diamond cubic Si [Fd-3m], Sn on Si's site next to interstitial H, charge 0, spin 1/2, about C3v symmetry, nucleus: Si with 4 Si at 2.34 to 2.36 Å and 1 H at 2.69 Å, 3.84 Å from the atom with the most spin, mean of 3 alike by HSE (remark: this charge is never the stable one; sensitive to the k-mesh; rough, as it's sensitive to the k-mesh; the isotropic part lacks core polarization) => smallest-magnitude principal value of the ²⁹Si hyperfine tensor -30.6 MHz, ²⁹Si A-tensor principal component of second-largest magnitude -31.6 MHz, largest-magnitude principal value of the ²⁹Si hyperfine tensor -45.9 MHz
the intermediate in the aqueous cleavage of the Si-Si bond of SiH2(OH)-SiH(SiH3)2 (a cluster model of silicon) by water, 3 further explicit waters, in pure water, direct path with no adduct; at this point: with the bond broken and a new group on the center by ωB97M-V/SMD//B3LYP-D4 => net atomic charge of the silicon centre from intrinsic atomic orbitals 1.39 e, IAO charge q(Si) of the leaving atom -0.38 e
phosphorus substituted for silicon at the (011) twin boundary in MnP-structured NiSi, 1.51 solute atoms per nm² by r²SCAN (remark: not checked against measurements) => segregation energy relative to the equivalent site in bulk NiSi (negative if bound), most stable site -0.11 eV
Ge–Cl bond-breaking reaction of Ge(OH)3-Cl with water in the aqueous phase, 3 further explicit waters, in pure water, associative path by PBE0-D3(BJ)/SMD//B3LYP-D4 (remark: this method missed its lab check) => Gibbs free energy of association of the separated reactants into the reactant complex at 25 °C 8.9 kJ mol⁻¹, Gibbs free energy of the first transition state (Ge-O bond formation) relative to the separated reactants at 25 °C 24.9 kJ mol⁻¹, G_rel of the 1st intermediate (adduct, T = 25 °C, referenced to separated reactants) 7.9 kJ mol⁻¹, G_rel of intermediate 2 (adduct, 25 °C, reference: reactants at infinite separation) 19.1 kJ mol⁻¹, ΔG(TS3, Ge–Cl cleavage) vs. separated reactants at 25 °C 25.1 kJ mol⁻¹, relative Gibbs energy of the post-reaction complex (25 °C, separated reactants as zero) 5.4 kJ mol⁻¹